Simulation summary

6R-tantalum disulfide, Bi_S (site 4 of 4), 1 in 16 / HSE06+D3(BJ) / D(E) averaged from about 0.4 eV below to about 0.4 eV above E_F: 0.343 states/eV per atom
Mg4Hf4CuAg3Zn4 in P-43m / r²SCAN (remark: doubtful) / D(E) averaged from about 0.4 eV below to about 0.4 eV above E_F: 0.360 states/eV per atom